DFT results

Task: estimate the rev-vdW-DF2 result for the Br_Al defect 2.2 Å beneath the Al/Rh-terminated (110) surface of RhAl.
Answer: height of the bromine atom over the uppermost atoms of the pristine surface -1.88 Å, off-site displacement of Br 0.31 Å, distance between Br and the closest Rh atom 2.39 Å, Bader net atomic charge Q(Br) -0.15 e and maximum atomic displacement d_max in the host 0.21 Å